First-principles data

Crystal & Case & Theory & Remark & Result \\
\hline
α-cristobalite SiO$_{2}$(101) terminated by 4.9 non-geminal single silanol groups per nm² & reaction Ge-O-H* + HfCl4 → Ge-O-HfCl3* + HCl (next cycle's ligand exchange; following O-H* + GeCl4 → O-GeCl3* + HCl and then O-GeCl3* + H2O → O-GeCl2(OH)* + HCl and then O-GeCl2(OH)* + H2O → O-GeCl(OH)2* + HCl and then O-GeCl(OH)2* + H2O → O-Ge(OH)3* + HCl; the grafted Ge is bonded to one O of the surface), 1.63 nm² cell & ωB97M-V//r2SCAN+rVV10 & not checked against measurements & adsorption energy before reaction, E(adsorbed) − E(separated) -1.61 eV; net reaction energy including product desorption, from separated reactants to separated products -0.42 eV; reaction energy ΔE, separated reactants → separated products, at the most favorable site found -0.66 eV; energy of the adsorbed products relative to the separated reactants, before desorption -0.87 eV; energy needed to release the adsorbed product into the gas phase 0.44 eV \\
H-terminated AlN(0001)-(2×2) with N adatoms & reaction In(CH3)3(g) + H* → In(CH3)2* + CH4(g) (exchange with a surface group; the molecule's C atom bonds to the surface group's H atom, and the rest of the molecule stays on the surface) at a surface N adatom, 1.00 nm² cell & r2SCAN+rVV10 & not checked against measurements & adsorption energy before reaction, E(adsorbed) − E(separated) -1.07 eV; net reaction energy including product desorption, from separated reactants to separated products -0.96 eV; energy of the adsorbed products relative to the separated reactants, before desorption -1.11 eV; energy needed to release the adsorbed product into the gas phase 0.15 eV \\
Si(001)-(2×1):Cl & reaction PH3(g) + Cl* → PH2* + HCl(g) (exchange with a surface group; the two bonds swap partners) at a surface Ge atom next to Ge, 2.36 nm² cell & rev-vdW-DF2//r2SCAN+rVV10 & not checked against measurements & adsorption energy before reaction, E(adsorbed) − E(separated) -0.13 eV; net reaction energy including product desorption, from separated reactants to separated products 0.15 eV; energy of the adsorbed products relative to the separated reactants, before desorption 0.46 eV \\
Cl/Ge(110) & reaction GeH4(g) + Cl* → GeH3* + HCl(g) (exchange with a surface group; the two bonds swap partners) at a surface Ge atom, 1.36 nm² cell & ωB97M-V//r2SCAN+rVV10 with a CCSD(T) cluster correction & not checked against measurements; includes the strain of a crowded layer & adsorption energy before reaction, E(adsorbed) − E(separated) -0.21 eV; net reaction energy including product desorption, from separated reactants to separated products -0.16 eV \\
clean Si(001)-2×1 & reaction BH3(g) → BH2* + H* (dissociative adsorption) at the two atoms of one dimer (bare Si and bare Si), 2.36 nm² cell & HSE06-D3(BJ)//r2SCAN+rVV10 & not checked against measurements & adsorption energy before reaction, E(adsorbed) − E(separated) -2.14 eV; energy of the product relative to the separated reactants -2.07 eV \\
amorphous InGaZnO4 with 6.9 OH per nm² & etch step *In + *OH + HI(g) → *In-I + H2O(g) (HI turning OH into H2O, with its I going to In), 1.16 nm² cell & ωB97M-V//r2SCAN+rVV10 & not checked against measurements; one patch of a glass that a learned potential made; the surface is metastable, as it has a lower form & E$_{ads}$ of the reactant prior to reaction (more negative = stronger binding) -0.44 eV; reaction energy ΔE = E(separated products) − E(separated reactants) -1.22 eV; ΔE$_{rxn}$ (separated reactants → separated products, most favourable site found) -1.39 eV; ΔE from separated reactants to adsorbed products, prior to desorption -1.69 eV \\
hydroxylated hexagonal La2O3(0001), with 10.0 OH per nm² & reaction O-H* + AlCl3 → O-AlCl2* + HCl (first ligand exchange), 1.20 nm² cell & r2SCAN+rVV10 & not checked against measurements & adsorption energy before reaction, E(adsorbed) − E(separated) -3.57 eV; net reaction energy including product desorption, from separated reactants to separated products -2.43 eV; energy of the adsorbed products relative to the separated reactants, before desorption -2.91 eV; energy needed to release the adsorbed product into the gas phase 0.49 eV \\
pristine Co(0001) surface & etch step NF3(g) → 2 F (each on 3 Co) + NF (on 3 Co) (NF3 breaking its N-F bond), 0.84 nm² cell & r2SCAN+rVV10 & not checked against measurements & E$_{ads}$ of the reactant prior to reaction (more negative = stronger binding) -0.40 eV; E(product) − E(separated reactants) -6.63 eV \\